Computed values

Formula, Symmetry, Method, Result, observed
VO, "C2/m, no. 12", r²SCAN+U, formation energy -2.10 eV per atom, "VO (face-centred cubic, Fm-3m): formation enthalpy -431.8 kJ/mol, or -2.238 eV/atom (298 K)"
MoSeBr, "F-43m, no. 216", HSE06+D3, calculated Eg 1.78 eV, -
Li2Eu2BiSb, P21/m, r2SCAN, modulus of elasticity in shear 28.7 GPa; modulus of elasticity in tension 68 GPa, -
Tl2Cd3(CN2)4, "P-3m1, no. 164", HSE06, calculated Eg 2.12 eV, -